First-principles data

With DFT (r2SCAN), we obtain for CdNp4O12 in P-1, no. 2 an E_hull of 48 meV/atom, a cohesive energy per atom of 5.98 eV/atom, a crystallographic density D_x of 7.45 g/cm3 and a ΔH_f (incl. SOC) of -2.929 eV/atom.
With r²SCAN+rVV10, we obtain for Li3YTe3 in R-3 a mean atomic volume of 27.4 Å3/atom.